Calculated properties

HSE06 ΔSCF on r2SCAN geometries gives a pair made of calcium substituting for lanthanum and silicon substituting for aluminum in rhombohedral AlLaO3 (charge 0, atom: O with 1 Si at 1.80 Å, 1 Al at 1.98 Å, 3 La at 2.52 to 2.84 Å and 1 Ca at 2.72 Å, 1.8 Å from the defect) (remark: such values missed their lab check) an O 1s XPS chemical shift relative to the defect-free host of 0.32 eV.

HSE06 gives a Si vacancy near the interface of SiO2 on relaxed Si0.25Ge0.75(001) (2.4 Å into the Si0.25Ge0.75 from interface 1, at a site bonded to 2 Ge + 2 Si, Fermi level at the VBM of Si0.25Ge0.75, against Si) (remark: one site in one model; not checked against measurements) a defect formation energy in charge state 0 of 3.06 eV.

HSE06 on r2SCAN geometries gives an H atom (of a hydroxyl; nearest O at 0.976 and 1.99 Å; its O has Ga at 1.92 Å (which has 5 O), Ga at 1.96 Å (3 O)) at interstitial H (charge -1; as a hydroxyl; nearest metals Ga at 2.4 Å, Ga at 2.5 Å, Ga at 2.7 Å, Ga at 2.9 Å and Ga at 3.2 Å) in Ga2O3 in the amorphous phase (remark: such values missed their lab check, which had only other elements; a learned potential made the glass; metals trap two of the electrons; includes a lasting rearrangement of the glass) a C_Q(²H) of 0.265 MHz and an EFG asymmetry parameter η of 0.05.

DD-PBE0 on HSE06 geometries predicts that a pair made of boron substituting for gallium and the beryllium interstitial in GaN (charge +1, spin 1/2, about Cs symmetry, nucleus: Ga with 4 N at 1.93 to 2.08 Å, 2.5 Å from the atom with the most spin, mean of 2 alike) (remark: this charge is never the stable one; the isotropic part lacks core polarization) has a ⁶⁹Ga isotropic hyperfine coupling of -61.3 MHz and a b(⁶⁹Ga) (axial hf term, A∥ = a + 2b) of 9.98 MHz.

PBEsol ΔSCF on HSE06 geometries gives a Ga atom (bonded to 3 N at 2.05 to 2.08 Å and 1 Hf at 2.96 Å; 3.8 Å from the defect's centre; 0.6 Å into the GaN from the interface at the Ga face (0001) of GaN) at an O vacancy (charge 0; 2.5 Å into the amorphous HfO2 from the interface at the Ga face (0001) of GaN) in a stack of HfO2/GaN(0001) stack (remark: atoms' shifts narrowly missed their lab check; one small model of the interface; atoms move off their sites) a Ga 2p core-level shift (CLS) from the mean binding energy inside the GaN in the absence of the defect of -0.99 eV, an initial-state contribution to the Ga 2p core-level shift relative to the mean line position inside defect-free GaN of -0.70 eV and a Ga 2p final-state shift vs. the average peak position in the interior of the pristine GaN of -0.29 eV.

r2SCAN+rVV10 gives an orthorhombic (Pca2_1) Hf0.5Zr0.5O2(001) ferroelectric capacitor with Ti-terminated TiN(111) electrodes at zero bias (8 cation planes thick, ordered alloy, rock-salt TiN strained to fit the film, single domain, polarization counted from cubic fluorite, with Sn in place of all the outermost cations at its top interface, polarized toward the top interface) (remark: not checked against measurements; an interface reacted; the reference film became distorted at an interface) a Δ(E_CBM − EF) at the top interface relative to the stoichiometric termination of 1.37 eV.

optB88-vdW on rev-vdW-DF2 geometries predicts that an ordered monolayer of the amine C8H19N (R-NH2 → RNH2*, R = octyl) on bare rutile SnO2(110) (4.66 molecules per nm², 2 per cell) (remark: this kind of calculation missed its lab check; sensitive to the slab's thickness; such changes were mostly too negative; not every molecule is bonded to the surface) has a coating-induced vacuum level shift without band bending of -2.10 eV.

HSE06 on r2SCAN geometries gives an O atom (bonded to 3 Ga; 2.67 Å from the defect) at an O vacancy holding one H (charge -1; as H on metal; the missing O was bonded to 3 Ga; nearest metals Ga at 1.5 Å, Ga at 1.5 Å, Ga at 1.8 Å, Ga at 3.3 Å and Ga at 3.5 Å) in amorphous Ga-Zn-O with Ga:Zn = 5:1 (remark: such values missed their lab check; a learned potential made the glass; metals trap two of the electrons) a C_Q (e²qQ/h) of ¹⁷O of 6.65 MHz.

r2SCAN with semicore states gives an O atom (bonded to 1 In and 2 Ga at 1.87 to 2.08 Å) in amorphous In-Ga-O with In:Ga = 1:5 (defect-free, quenched sample 3) (remark: such values missed their lab check; a learned potential made the glass) a C_Q (e²qQ/h) of ¹⁷O of 6.32 MHz.

harmonic transition-state theory on rev-vdW-DF2 predicts that the reaction Sc(Me-amd)Cp2* → Sc(CH3NC(CH3)NCH2)Cp2* + H* on Al/Sc-terminated Al3Sc(111) precovered with 6.9 CH3 per nm² (2.03 nm² cell, Me-amd: N,N'-dimethylacetamidinate) (remark: this method missed its lab check on clean surfaces' barriers; may be too fast, as any rise to the separated fragments isn't counted) has a log10(k1/s⁻¹), forward step, T = 200 °C of -5.0, a log10(k1/s⁻¹), forward step, T = 300 °C of -2.0, a log10(k1/s⁻¹), forward step, T = 400 °C of 0.1 and a log10 of the probability of reaction per impinging gas molecule at 300 °C, provided the layer does not block it of -15.5.

transition-state theory on r2SCAN+rVV10 predicts that the reaction In-O + NH3 → In-NH2 + H-O of one molecule with one In-O bond in InGaZnO4 glass (at one 2.09 Å bond picked for a low transition state, with the attacked In bonded to 5 O, and the leaving O to 1 Zn and 2 In at angles of 93° and 132° to the bond) (remark: not checked against measurements; a learned potential made the glass; other bonds change too; the search is unsure in glasses with a metal; rough, as the saddle's unstable mode wasn't resolved; a higher saddle may lie on the way; no tunnelling or back reaction) has a log10 of the rate constant in s⁻¹ from the pre-reaction complex at 400 °C of 8.1 and a log10 of the rate constant in s⁻¹ from the pre-reaction complex at 900 °C of 10.1.

rev-vdW-DF2 predicts that gaseous V(iPr-amd)(C5Me5)Cl (from the crystal with space group P21/c, 4 formula units per primitive cell) has a dipole moment of 3.68 D, a mean distance between bonded vanadium and chlorine atoms of 2.272 Å, a mean distance between bonded vanadium and nitrogen atoms of 2.041 Å and a mean distance between bonded vanadium and carbon atoms of 2.305 Å.

HSE06 on r2SCAN geometries gives a Ga atom (bonded to 4 O; 3.88 Å from the defect) at an O vacancy (charge 0; the missing O was bonded to 1 In, 1 Ga and 2 Zn; nearest metals Zn at 1.7 Å, In at 1.7 Å, Zn at 1.8 Å, Ga at 2.4 Å and Ga at 3.6 Å) in amorphous In-Ga-Zn oxide (In:Ga:Zn = 1:4:1) (remark: such values missed their lab check; a learned potential made the glass) a NQCC C_Q for Ga-71 of -3.7 MHz.

HSE06 ΔSCF on r2SCAN+rVV10 geometries gives a C atom (bonded to 3 H and C; one of 4 alike) of intact adsorbed Hf(NEtMe)4 on (-111) face of monoclinic-phase HfO2 hydroxylated to 2.3 terminal and 2.3 bridging OH nm⁻² with 2.3 coadsorbed H2O nm⁻² (coverage 0.76 per nm²) (remark: not checked against measurements; at best metastable, as a reacted form is lower; a bond of the surface opens) a C 1s core-level shift vs. C bound to 3 H and another C in gas-phase TEMAH of -0.49 eV.

rev-vdW-DF2 predicts that the band of the symmetric Ir-Si stretch of SiH2 bonded to three Ir (mixed with the rock of SiH2 bonded to three Ir; bend of IrH bonded to 9 Ir and Si; one mode per cell) at the reacting site before the step SiH3* → SiH2* + H* (earlier: SiH4 dissociates at its bond to H) on bare Ir(111) (1.0 nm² cell) (remark: one H had left the Si atom beforehand, which the equation doesn't show) has an average length of the bonds undergoing the stretching vibration of 2.354 Å.

HSE06 on r2SCAN+rVV10 geometries predicts that polar orthorhombic (Pca21) HfO2 with Y on 12.5% of the cation sites and Mo on 6.25% of the cation sites (stress-free, one quasi-random Hf26Y4Mo2O64 cell) (remark: not checked against measurements) has a computed bandgap energy (counting any defect levels) of 3.01 eV.